Calculated properties

Within r²SCAN, Pt<sub>9</sub>La<sub>2</sub>Sr [R-3m, no. 166] is found to have an electrons per atom (filled shells, La 5d) of 2.1, a band centre from the Fermi level (filled shells, La 5d) of -3.49 eV, an electrons per atom (filled shells, La 4f) of 0.2, a band centre from the Fermi level (filled shells, La 4f) of -2.59 eV, an electrons per atom (filled shells, Pt 5d) of 9.0 and a band centre from the Fermi level (filled shells, Pt 5d) of -3.35 eV. Within r²SCAN, DyAlO3 [Pnma] is found to have an electron density of states mass of 3.0 m_e, an effective density of conduction states at 300 K of 1.3e+20 per cm³, a distance to the next conduction band of 0.16 eV, a hole mass of 2.3 m_e, a hole density of states mass of 3.4 m_e and an effective density of valence states at 300 K of 1.5e+20 per cm³. CeCs<sub>3</sub>Sb<sub>2</sub>Te<sub>6</sub> [C2/m, no. 12] was studied in r2SCAN+rVV10 shifted to the HSE06 gap, where its refractive index at long wavelengths equals 2.83, its electronic permittivity equals 7.98, its refractive index at 589 nm equals 3.21, its birefringence at long wavelengths equals 0.263, its birefringence at 589 nm equals 0.440 and its onset of direct absorption at 1 per μm equals 2.84 eV. PtGeSe4 [C2/m] was studied in r2SCAN+rVV10 shifted to the HSE06 gap, where its computed onset above band gap equals 0.43 eV, its onset of direct absorption at 10 per μm equals 1.62 eV, its direct absorption at 589 nm equals 33 per μm and its efficiency of an ideal solar cell 0.5 μm thick by direct absorption equals 20.7 %. TlRhC<sub>2</sub>O<sub>6</sub> [R-3, no. 148] was studied in r²SCAN, where its mean Bader charge (Tl) equals 0.86 e, its mean Bader charge (Rh) equals 1.51 e, its mean Bader charge (C) equals 2.35 e and its mean Bader charge (O) equals -1.18 e. Within r²SCAN, NiVTa [Amm2, no. 38] is found to have a resistivity times mean free path along worst axis of 26.9 ×10⁻¹⁶ Ω m². InK<sub>3</sub>P<sub>2</sub> [Ibam, no. 72] was studied in r2SCAN+rVV10, where its hole mass (along c) equals 2.0 m_e, its hole mass (along a) equals 2.2 m_e and its hole mass (along b) equals 8.9 m_e. Within r2SCAN+U+rVV10, Rb3CrCl6 [R-3c] is found to have a formation energy of -1.95 eV per atom.